Computed values

r2SCAN+SOC run on La2IrAgZn [P-1], neutral Ag-on-Ir antisite, 30-atom cell, from the pure elements (remark: doubtful: it includes the strain energy of another functional's geometry) finished: E_form = 1.3 eV
DFT (PBEsol) run on Sc3YC2S2 [P3m1], neutral carbon on the sulfur site (CS) (next to 6 Sc), 32-atom cell, from the pure elements finished: E_form = 6.1 eV
r2SCAN meta-GGA run on Pt6MoMg [P4/mmm], neutral molybdenum on the platinum site (MoPt) (next to 4 Mg and 8 Pt), 32-atom cell, from the pure elements finished: E_form = 1.9 eV
DFT-LDA run on GaIn3Mg2O8 [R-3m], neutral gallium on the indium site (GaIn), 56-atom cell, from the pure elements (remark: doubtful: it includes the strain energy of another functional's geometry) finished: E_form = -0.9 eV
r2SCAN meta-GGA run on Al2CuNi3 [P4/mmm], neutral nickel vacancy (VNi) (next to 4 Al, 4 Cu and 6 Ni), 24-atom cell, from the pure elements finished: E_form = 1.1 eV
DFT-LDA run on Zn2Cd6SSe7 [P3m1], neutral native sulfur interstitial (S_i), 48-atom cell, from the pure elements (remark: doubtful: it includes the strain energy of another functional's geometry) finished: E_form = 0.5 eV
r2SCAN meta-GGA run on CsClF6 [R-3], neutral native fluorine interstitial (F_i), 24-atom cell, from the pure elements finished: E_form = 0.5 eV
r2SCAN meta-GGA run on Al2GaIn5As8 [Pm], neutral indium vacancy (VIn) (site 5 of 5), 32-atom cell, from the pure elements (remark: doubtful) finished: E_form = 3.7 eV
r2SCAN meta-GGA run on Au4Ag [I4/mmm], neutral Au vacancy (next to 12 Au), 25-atom cell, Ag-rich finished: E_form = 0.4 eV
PET-OMat-S (machine-learned potential) run on Ni5Pt6Mo [Cmmm], neutral platinum on the nickel site (PtNi) (site 3 of 3), 36-atom cell, from the pure elements finished: E_form = 0.1 eV
DFT (PBEsol) run on NbTlBa2O6 [R-3], neutral oxygen vacancy (VO), 30-atom cell, from the pure elements finished: E_form = 2.2 eV
DFT (PBEsol) run on InHf2C MAX phase [P63/mmc], neutral carbon vacancy (VC), 32-atom cell, from the pure elements finished: E_form = 3.5 eV